Computed values

compound & symmetry & system & functional & remark & defect formation energy [eV] \\
\hline
CdI2-type hafnium disulfide & - & neutral S self-interstitial (S$_{\mathrm{i}}$), under -3% of biaxial strain in the (0001) plane, 27-atom cell, Hf-rich & MACE-MPA-0+D3(BJ) (machine-learned potential) & - & 4.15 \\
trigonal tellurium & - & neutral C interstitial (C$_{\mathrm{i}}$), 27-atom cell, from the pure elements & DFT (PBE) & doubtful: it includes the strain energy of another functional's geometry & 3.78 \\
monoclinic Ta$_4$ZrC$_5$ & C2/m, No. 12 & neutral Ta monovacancy (V$_{\mathrm{Ta}}$) (site 1 of 2), 30-atom cell, from the pure elements & MACE-MPA-0 (machine-learned potential) & - & 4.45 \\
monoclinic HfSSe & Cm, No. 8 & neutral Hf monovacancy (V$_{\mathrm{Hf}}$) (next to 3 S and 3 Se), 27-atom cell, from the pure elements & rVV10 & doubtful: it includes the strain energy of another functional's geometry & 6.02 \\
TaB & Fm-3m & neutral Ta vacancy, 32-atom cell, Ta-rich & DFT (r2SCAN) & - & 7.09 \\
tetragonal ordered In$_{0.75}$Al$_{0.25}$P & P-4m2, No. 115 & neutral P on the In site (P$_{\mathrm{In}}$) (site 1 of 2), 32-atom cell, from the pure elements & SevenNet-l3i5 (machine-learned potential) & - & 1.41 \\
tetragonal HfSr$_2$O$_4$ & P4$_2$/ncm, No. 138 & neutral O monovacancy (V$_{\mathrm{O}}$) (site 3 of 3), 28-atom cell, from the pure elements & DFT (PBEsol) & - & 6.79 \\
monoclinic ordered Sn$_{0.5}$Ge$_{0.25}$Si$_{0.25}$O$_2$ & C2, No. 5 & neutral Ge self-interstitial (Ge$_{\mathrm{i}}$), 24-atom cell, from the pure elements & DFT (PBEsol) & - & 0.78 \\
tetragonal bismuth oxysulfide & I4/mmm, No. 139 & neutral S on the Bi site (S$_{\mathrm{Bi}}$), 25-atom cell, from the pure elements & DFT (PBEsol) & - & 2.93 \\
cubic AlPdLi$_2$ & F-43m, No. 216 & neutral Li monovacancy (V$_{\mathrm{Li}}$) (next to 4 Al and 4 Li), 64-atom cell, from the pure elements & DFT (PBEsol) & doubtful & 0.75 \\
schafarzikite-type zinc antimonite & - & neutral Li interstitial (Li$_{\mathrm{i}}$), 28-atom cell, from the pure elements & DFT (PBEsol) & doubtful: the cell isn't fully relaxed & 0.11 \\
rhombohedral HfTi$_3$CN$_3$ & R3m, No. 160 & neutral Ti on the Hf site (Ti$_{\mathrm{Hf}}$), 32-atom cell, from the pure elements & SevenNet-l3i5 (machine-learned potential) & - & 0.02 \\
2H-molybdenum diselenide & - & neutral Mo self-interstitial (Mo$_{\mathrm{i}}$), 24-atom cell, Se-rich & PET-OMat-S+D3(BJ) (machine-learned potential) & - & 4.27 \\
ordered Sn$_{0.5}$Ge$_{0.5}$C & - & neutral C monovacancy (V$_{\mathrm{C}}$) (next to 2 Ge and 1 Sn) in a sheet, 32-atom cell, from the pure elements & PBE+D3(BJ) & doubtful: it includes the strain energy of another functional's geometry & 0.04 \\
ZrAg & R-3m & neutral Ag-on-Zr antisite, 32-atom cell, Zr-rich & DFT (r2SCAN) & - & -0.43 \\
monoclinic W$_3$NbS$_4$Se$_4$ & Pm, No. 6 & neutral Se monovacancy (V$_{\mathrm{Se}}$) (site 1 of 4), 24-atom cell, from the pure elements & DFT-LDA & doubtful: it includes the strain energy of another functional's geometry & 3.28 \\